Simulation summary

MnPd3Al4(1 1 0) (space group P4/mmm, No. 123), slab thickness = 10.5 Å
functional: DFT-PBEsol
specific surface energy: 1.6 J m⁻²

Zr2TaGe2 (space group P4/mbm, No. 127)
functional: hybrid DFT (HSE06)
mean density of states in a window of roughly ±0.4 eV centred on EF: 0.346 states/eV per atom
VRH shear modulus G: 106.0 GPa
aggregate Young's modulus Y (VRH): 260.9 GPa
elastic tensor component C11: 313.9 GPa
elastic tensor component C12: 95.00 GPa
elastic tensor component C13: 102.2 GPa

Ga2AlPSb2 (space group Cm, No. 8), arsenic incorporated on the antimony sublattice, substitution level 1/10
functional: HLE16
computed width of the largest electronic gap close to EF: 0.898 eV
computed occupied-unoccupied gap: 0.898 eV

Yb3AuIn3Ge2(10-10) (space group P-62m, No. 189), slab thickness = 6.3 Å
functional: DFT-PBEsol
mean density of states in a window of roughly ±0.2 eV centred on EF: 2.913 states/eV per atom

Mg2PdGa3 (space group P63/mmc), (10-10) surface, 4.5 Å film
functional: DFT-PBEsol
specific surface energy: 0.9 J m⁻²

ScNiCu(1 0 0) (space group Cmcm, No. 63), slab thickness = 5.9 Å
functional: HSEsol
computed electronic band gap: 0.0 eV

HfZr2Zn3 (space group P4/mmm), (110) surface, 9.3 Å film
functional: DFT-PBEsol
specific surface energy: 1.9 J m⁻²

SrMg2H6 (space group P4/mmm, No. 123), gold incorporated on the magnesium sublattice, substitution level 1/8
functional: DFT (r2SCAN)
substitutional energy: 2.9 eV

Sc4CuAg3O8 (space group Imm2, No. 44)
functional: DFT-PBEsol
electron effective mass: 0.65 m_0

SrAgVTe3 (space group P21/m, No. 11), neutral vanadium-on-silver antisite, calculated in a cell of 24 atoms
functional: hybrid DFT (HSE06)
mean density of states in a window of roughly ±0.4 eV centred on EF: 0.033 states/eV per atom
degree of spin polarisation around EF: 88.25 %
total spin magnetic moment of the cell: 12 Bohr magnetons
largest single-site spin moment (m_max): 2.700 Bohr magnetons

Mg2Ag4SnGeSe8 (space group C2)
functional: DFT (LDA)
remark: doubtful: the gap is so narrow that the bands may be inverted
harmonic average of the effective mass of holes over crystal directions: 0.130 m_0

Zr12Ag2ZnGa (space group Fm-3, No. 202)
functional: BEEF-vdW
enthalpy of formation: -0.1 eV atom⁻¹

La2Pd4Ge3Si (space group P-4m2), In substituting for Pd (site 1 of 3), 1 in 16
functional: hybrid DFT (HSE06)
substitutional energy: 0.7 eV

Cd2SnO4 (space group C2/m), (010) surface, 8.2 Å film
functional: mBEEF
electron affinity: 4.8 eV

Sc2TiZn3 (space group P4/mmm, No. 123)
functional: HSEsol
mean density of states in a window of roughly ±0.2 eV centred on EF: 0.580 states/eV per atom

Sc5RhAu4 (space group P4/mmm), neutral Sc-on-Au antisite (8-fold site), 40-atom cell
functional: DFT-PBEsol
mean density of states in a window of roughly ±0.4 eV centred on EF: 0.847 states/eV per atom

Sc3Ir2Cu(1 0 0) (space group Cmmm, No. 65), slab thickness = 6.8 Å
functional: DFT-PBEsol
specific surface energy: 1.7 J m⁻²

BaPdAs, (11-20)-oriented film, ≈9 Å thick, Pd → Pt substitution at the outermost Pd sites
functional: PBEsol+DMFT
maximum dynamically screened moment of a d shell in the paramagnetic state: 0.033 Bohr magnetons
largest instantaneous d-shell magnetic moment: 0.642 Bohr magnetons
quasiparticle mass enhancement: 1.007

W2Mo3S6Se4 (space group Cm, No. 8), neutral tungsten vacancy (next to 3 S and 3 Se), calculated in a cell of 30 atoms
functional: r²SCAN+rVV10
remark: doubtful: the moment doesn't fit the electron count, so bands are partly filled on this k-mesh
total spin magnetic moment of the cell: 0.667 Bohr magnetons
largest single-site spin moment (m_max): 0.192 Bohr magnetons

V5Se3S (space group Cm, No. 8)
functional: DFT-PBEsol
mean density of states in a window of roughly ±0.4 eV centred on EF: 0.690 states/eV per atom
ΔE_mix vs. I4/m V5Se4 and I4/m V5S4: 3.536 meV atom⁻¹

Mg15Y (space group P-6m2), Pb substituting for Mg (site 1 of 5), 1 in 45
functional: DFT (r2SCAN)
substitutional energy: -0.2 eV

Al2B5N7 (space group Cm, No. 8), cadmium incorporated on the aluminum sublattice, substitution level 1/6
functional: r²SCAN+rVV10
total spin magnetic moment of the cell: 1 Bohr magnetons
largest single-site spin moment (m_max): 0.163 Bohr magnetons

BaY3Ru(10-10) (space group P63/mmc, No. 194), slab thickness = 13.4 Å
functional: DFT-PBEsol
specific surface energy: 0.6 J m⁻²

SnGe13 (space group P1, No. 1)
functional: DFT (r2SCAN)
a: 4.058 Å
cell length b: 9.081 Å
c lattice constant: 9.945 Å